Calculated properties

compound; symmetry; system; method; remark; result
MgSnN₂; R3m; neutral antisite magnesium on the tin sublattice, 64-atom simulation cell; LDA; -; "net μ_spin per cell 1.974 μ_B; maximum local spin moment 0.507 μ_B"
(100) BaCdSbF surface; P4/nmm; 9.1 Å thin film; GLLB-SC; -; calculated VBM–CBM gap 1.3 eV
ZrTiSe₂S₂; P3m1; bromine substituting for sulfur (site 3 of 4), 1 of 12 replaced; PBE+D3(BJ); -; "a-axis lattice constant 3.555 angstrom; unit-cell edge length c 23.40 angstrom; mean dopant-site bond length (CN = 3) 2.787 angstrom; volume change per atom 1.069 %"
WMoSSe3; Pmn21; sheet, 2 layers; LDA; -; hole conductivity effective mass (directional harmonic mean) 1.221 mₑ
In3Al3AsSb5; Pmm2; neutral Sb-on-In antisite (site 3 of 3), 24-atom cell, from the pure elements; r²SCAN+D3(BJ); doubtful: it includes the strain energy of another functional's geometry; defect formation energy 1.9 eV
(100) Bi₂O₂S surface; I4/mmm; 7.6 Å thin film; GGA-PBEsol; -; CBM depth below vacuum 3.4 eV
Mg₃Li₂Au; P3̄m1; -; GGA-PBEsol; -; "DOS near EF (about ±0.4 eV) 0.342 states/eV per atom; mixing energy relative to MgAu and MgLi in the Pm3̄m structure -76.61 meV atom⁻¹"
ZnGa₂S₄; -; free-standing 2D crystal; HSEsol; -; "calculated maximum bandgap in the neighbourhood of the Fermi energy 2.282 eV; calculated HOMO-LUMO gap 2.282 eV"
rutile GeO₂; -; phosphorus substituting for oxygen, 1 of 16 replaced; LDA; -; "net μ_spin per cell 0.969 μ_B; maximum local spin moment 0.370 μ_B"
GaAlPAs; R3m; indium substituting for aluminum, 1 of 7 replaced; HSE06@PBE; -; "calculated maximum bandgap in the neighbourhood of the Fermi energy 1.821 eV; calculated HOMO-LUMO gap 1.821 eV"
HfSSe; R3m; -; SevenNet-l3i5+D3(BJ) (machine-learned potential); -; mean atomic volume 23 A^3/atom
(100) Nb₃MoCN₂ surface; I4mm; 10.9 Å thin film; PET-OMat-S (machine-learned potential); -; surface formation energy 1.3 J/m^2